Calculated properties

Al5O6(AsO4) (space group P2/m) | HSE06 | computed minimum direct band gap 5.33 eV